PBEsol + Landauer transport gives F at the asymmetric 52.2° grain boundary (3 -4 0)/(2 -11 10) (Σ75) in bcc Mo (lowest arrangement found, 1.34 solute atoms per nm²) (remark: the same calculation in r2SCAN missed its lab check on pure metals' clean boundaries) a RA_doped − RA_clean of 0.078 fΩ m², a resistance–area product (RA) of 0.984 fΩ m², an average reflection probability R for electrons incident from the (3 -4 0) grain of 54.8 %, an average reflection probability R for electrons incident from the (2 -11 10) grain of 54.1 % and a Landauer conductance per unit area of 0.5536 ×10¹⁵ S/m².